At the PBE level, triclinic CdZnNbVO$_{7}$ (space group P1) (-3% biaxial strain parallel to (001), zero out-of-plane strain) shows a mean electron effective mass of 1.96 electron masses.
At the PBEsol level, hexagonal YGa$_{2}$ (space group P6/mmm) (remark: doubtful) shows a lowest optical phonon at the zone centre (negative if imaginary) of 43.80 cm⁻¹.